DFT results

## reaction SiCl2* → SiCl* + Cl* on Ni/Si-terminated NiSi(111) precovered with 3.5 Cl per nm², lateral cell area: 1.16 nm²
rev-vdW-DF2 results
remark: this method missed its lab check on clean surfaces' barriers; the saddle has no imaginary mode on a rigid slab; the surface itself rearranges; the layer rearranges into a higher form than its reference, and a lower one may exist; any barrier to entering the layer is left out
apparent activation energy relative to the gas-phase reactant: -1.46 eV

## gaseous InH(OH), name: hydrido(hydroxo)indium
B2GP-PLYP-D3(BJ)//ωB97X-D3(BJ) results
remark: not checked against measurements
vertical IE: 8.07 eV
adiabatic ionisation potential (AIP): 7.10 eV
vertical electron affinity (VEA): 1.28 eV
adiabatic electron affinity (EA_a): 1.70 eV
E(neutral) − E(anion) at the anion's equilibrium geometry: 2.08 eV

## mono-H-terminated Si(100)-(2×1) (one H bonded to each dimer atom), etch step (*Si)2(*SiH)SiH + Cl2(g) → (*Si)(*SiH)SiHCl + *SiCl (Cl2 breaking the Si-Si back bond), A = 1.18 nm² per surface cell
HSE06-D3(BJ)//r²SCAN+rVV10 with a ωB97M-V cluster correction results
remark: not checked against measurements
adsorption energy E_ads prior to reaction, with negative values for exothermic adsorption: -0.19 eV

## pseudomorphic cobalt on iron (110)
r²SCAN+rVV10 results
lower principal misfit strain (positive if stretched) (against its own hcp (0001)): -5.4 %
higher principal misfit strain (positive if stretched) (against its own hcp (0001)): 15.9 %
in-plane misfit strain with respect to bcc (110) of the same atomic volume (positive in tension): 3.4 %

## InGaZnO4 quenched into the amorphous state at 3 K ps⁻¹, O atom (bonded to 1 Ga and 2 Zn; 2.89 Å from the defect) at interstitial H (charge +1; as a hydroxyl; nearest metals Ga at 2.5 Å, Zn at 2.7 Å, Zn at 2.7 Å, In at 2.8 Å and Zn at 2.8 Å)
HSE06 on r²SCAN geometries results
remark: such values missed their lab check; a learned potential made the glass
oxygen-17 quadrupolar coupling C_Q: 5.91 MHz

## amorphous mixed oxide of indium, gallium and zinc in the atomic proportions 4:2:3, Ga atom (bonded to 4 O; 3.03 Å from the defect) at an O vacancy holding two H (charge 0; as two H on metals; the missing O was bonded to 3 In; nearest metals In at 2.0 Å, In at 2.2 Å, In at 2.3 Å, Ga at 3.0 Å and Zn at 3.1 Å)
HSE06 on r²SCAN geometries results
remark: such values missed their lab check; a learned potential made the glass
NQCC C_Q for Ga-71: 8.3 MHz

## P filling a single Ni vacancy 4.4 Å beneath the δ-Ni2Si(100) surface with Ni termination, unit cell with b < a < c
RPBE on rescaled rev-vdW-DF2 geometries results
remark: the same calculation in rev-vdW-DF2 missed its lab check on pure metals; the clean slab may be magnetic
reaction energy for substituting P for Ni, consuming PH3(g) and releasing 3/2 H2(g) and ferromagnetic Ni(s): 2.31 eV

## aqueous cleavage of the Sn-O bond of Sn(OH)3-OIn(OH)2(H2O) (a cluster model of an oxide of In, Ga, Zn or Sn, such as IGZO or ITO) by oxalic acid, with 3 extra explicit water molecules and 1 M etchant, route where the new group first attaches to the metal
ωB97M-V/SMD//B3LYP-D4 results
remark: this method missed its lab check; the metal has fewer neighbors than in many solids, so may react far more easily than its film; the metal may hold too few waters; ωB97M-V's barriers on metals are below measured ones; forms with a further bridge, which can be much lower, were left out
gas-phase electronic contribution to the activation free energy at 25 °C: 40.2 kJ mol⁻¹
continuum solvation component of the Gibbs free energy barrier at 25 °C: 22.3 kJ mol⁻¹
ΔZPVE term in ΔG‡ (25 °C): 4.2 kJ mol⁻¹
thermal enthalpy term ΔH‡_therm of the Gibbs energy of activation at 25 °C: 0.2 kJ mol⁻¹
−TΔS‡ at 25 °C: -1.1 kJ mol⁻¹